Computed values

Task: estimate the DFT (PBEsol) result for ordered Sc0.2Al0.8N (I-4m2, No. 119).
Answer: ΔE_f -1.45 eV per atom

Q: What does r²SCAN-L give for zirconium tin selenide (ZrSnSe4) (C2/m, No. 12) (remark: doubtful: it includes the strain energy of another functional's geometry)?
A: The ΔE_f is -0.89 eV per atom.

Q: What does DFT (r2SCAN) give for ordered Cd0.75Zn0.25Te (R3m, No. 160)?
A: The ΔE_f is -0.55 eV per atom.

Task: estimate the r²SCAN+SOC result for InGa2BAs4 (Pmm2, No. 25) (remark: doubtful: it includes the strain energy of another functional's geometry).
Answer: ΔE_f -0.17 eV per atom

Q: What does BEEF-vdW give for cadmium tin telluride (Cd3SnTe4) (R-3m, No. 166) (remark: doubtful: it includes the strain energy of another functional's geometry)?
A: The ΔE_f is -0.29 eV per atom.

Task: estimate the PET-OMAD-S (machine-learned potential) result for indium gallium arsenide (InGa2As3) (C2/m, No. 12).
Answer: ΔE_f -0.13 eV per atom

Task: estimate the hybrid DFT (HSE06) result for PdSnSb2 (Cmmm).
Answer: ΔE_f -0.20 eV per atom

Q: What does PET-OMat-S (machine-learned potential) give for tin nickel nitride (Sn3NiN) (Cmcm, No. 63)?
A: The ΔE_f is 0.22 eV per atom.

Q: What does PET-OMat-S (machine-learned potential) give for InAl5N4As2 (R3)?
A: The ΔE_f is -0.69 eV per atom.

Q: What does LAK give for AgAuInAlS2Se2 (C2, No. 5) (remark: doubtful: it includes the strain energy of another functional's geometry)?
A: The ΔE_f is -0.67 eV per atom.

Q: What does PET-OMAD-S (machine-learned potential) give for Hf4Ge3C (Pm-3m, No. 221)?
A: The ΔE_f is -0.45 eV per atom.

Q: What does hybrid DFT (HSE06) give for Rb2CdFCl3 (Immm)?
A: The ΔE_f is -1.97 eV per atom.